[GGA-PBEsol] Nb2Co8NiGa (P3m1, No. 156): DOS near E_F (about ±0.4 eV) = 1.365 states/eV per atom, electron spin polarization in an energy window around E_F = -13.70 %, maximum spin magnetic moment on a single atom = 1.236 μB